First-principles data

compound & space group & case & experimental value & method & calculated smallest direct gap [eV] \\
\hline
ZnTa2O6 (100) surface & P42/mnm, tetragonal & 7.1 Å thin film & bulk ZnTa2O6 (Pbcn): band gap = 4.36 eV & HSE06 & 4.893 \\
Ag2Al2SSe3 & C2, monoclinic & - & - & GW (G₀W₀@r2SCAN) & 2.636 \\